Simulation summary

r2SCAN+rVV10 gives monoclinic V₅Te₈ (C2/m) a formation energy from the elements of -0.42 eV per atom.
HSE06 predicts that triclinic Cu₈Ti₁₅IrO₄₀ (P1) (remark: the magnetic order is undecided) has a largest site-resolved magnetic moment of 0.76 Bohr magnetons, a saturation magnetic polarisation Js of 0.02 T and an energy of the lowest non-ferromagnetic order relative to the ferromagnetic state of -6 meV per magnetic atom.
r2SCAN gives interstitial B in Cu4Ge (I4/m) an Eb of one added B atom of -1.85 eV, a lattice volume expansion due to a single boron interstitial of 11.6 Å³ and a net cell magnetic moment change ΔM for one added B atom of 0.00 Bohr magnetons.
r2SCAN predicts that tetragonal Sc₅Cu₂ (I4/mmm) has a calculated energy gap of 0.00 eV.
r2SCAN gives cubic Hf₆Pd₇Ga₁₆ (Fm3̄m) a K0 of 136 GPa.
r2SCAN+D4 predicts that monoclinic Y₂OS₂ (P2₁/c) has a theoretical density of 4.47 g cm⁻³ and an energy relative to competing phases of 4 meV atom⁻¹.
HSE06 predicts that rhombohedral Sr₂Ir₃O₈ (R3̄m) has a mean atomic volume of 14.0 A^3/atom.
r2SCAN gives rhombohedral Sc₄SeS₂ (R3̄m) a specific surface energy of the easiest face in its most favourable termination of 0.72 J/m^2 and a work function ϕ of the energetically favoured termination of the easiest-to-form crystal face of 3.11 eV.
PBEsol gives nickel at an interstitial site in orthorhombic Hf₃GeN (Cmcm) an Eb of one added Ni atom of -2.99 eV, a lattice volume expansion due to a single nickel interstitial of 15.9 Å³ and a net cell magnetic moment change ΔM for one added Ni atom of 0.00 Bohr magnetons.
r2SCAN+rVV10 gives Al (Fm-3m) a net spin moment of 0.00 Bohr magnetons per atom.
r2SCAN predicts that Re2Al (I4/mmm) has a theoretical density of 15.57 g cm⁻³, an energy relative to competing phases of -67 meV atom⁻¹, an E_coh of 6.53 eV per atom and a DOS at EF of 0.46 per eV per atom.
r2SCAN+rVV10 gives triclinic C₆H₁₀O₂N₂·H₂O (P1̄) a position of the hole polaron level relative to the valence band edge of 0.92 eV and a STH binding energy of 0.349 eV.
Measurements on La3NbO7 (phase not stated) find a band gap of 3.9 eV (powder). HSE06 gives orthorhombic La₃NbO₇ (Cmcm) a calculated energy gap of 4.46 eV.
r2SCAN+rVV10 gives orthorhombic CeNi₂Ga (Pnma) a G-modulus of 35 GPa and a Young's modulus of 96 GPa.
HSE06 predicts that alpha-BiFeO₃ has a calculated lowest direct bandgap of 3.43 eV and a calculated energy gap including spin-orbit interaction of 3.35 eV.
r2SCAN+rVV10 gives MnSb3C8N8H20F24 (P1) a formation energy from the elements of -1.24 eV per atom.
HSE06 predicts that triclinic Gd₈Lu₇ScO₂₄ (P1̄) has a calculated energy gap of 6.18 eV.
r2SCANh predicts that tetragonal CaMo₂O₄ (I4̄m2) has a mean atomic volume of 11.9 A^3/atom.
the study of a defect in DD-RSH-CAM (with r2SCAN's lattice and size correction) predicts that chromium on the titanium site in monoclinic BaTi₅O₁₁ (P2₁/c) has a donor level below the CBM (DD-RSH-CAM) of 4.16 eV, an acceptor charge transition level (CTL) of the defect above EV in DD-RSH-CAM of 1.99 eV and a DD-RSH-CAM energy separation between the deepest defect level and the nearer of the VBM and CBM of 1.99 eV.
r2SCANh gives a neutral vacant oxygen site in monoclinic Li₂Mn₃Si₃O₁₀ (C2/c) a net moment change per monovacancy (ΔM_vac) of 0.00 Bohr magnetons.
r2SCAN+U predicts that BaYb2CoO5 (Pnma) has a calculated lowest direct bandgap of 0.44 eV.
r2SCAN predicts that orthorhombic W₁₅Ru₄₈Al (Fmm2) has a mean atomic volume of 14.0 A^3/atom.
r2SCAN predicts that the (110) surface of WBe12 (I4/mmm) has a workfunction of 4.87 eV.
r2SCAN+rVV10 gives the (210) surface of TaReSi (Pnma) a surface energy per unit area of 2.36 J/m^2.